Formula & Symmetry & Theory & Theoretical min. direct gap [eV] \\
\hline
ordered Sc0.25In0.5Al0.25N & Cmmm & LDA & 1.213 \\